fluorite-type LuH₂ [#225], +0.75% biaxial strain parallel to (001) by LDA (VWN)+SOC -> D(E) averaged from about 0.2 eV below to about 0.2 eV above EF 0.199 states/eV per atom, average vF 6.972 10⁵ m/s
niggliite (SnPt), -1.2% biaxial strain parallel to (0001) by optB88-vdW -> D(E) averaged from about 0.2 eV below to about 0.2 eV above EF 0.409 states/eV per atom, average vF 8.761 10⁵ m/s, energy relative to the unstrained structure 4.380 meV/atom, avg. in-plane stress (+ = tension) -2.905 GPa